formula  case  functional  remark  Fermi-referenced Ir 4f7/2 XPS binding energy calibrated to a single measured peak [eV]  Ir 4f7/2 relative binding energy (substrate line set to zero) [eV]
bare Ir(111)  surface Ir atom (bonded to H and 9 Ir, and to B of the adsorbate; 0.1 Å above the adsorbate-free surface's top heavy atom; one of 3 alike) beside intact adsorbed BH3, coverage 0.98 per nm²  PBEsol ΔSCF on r2SCAN+rVV10 geometries  its lab check passed, but had no case like this; at best metastable, as a reacted form is lower  60.65  -0.15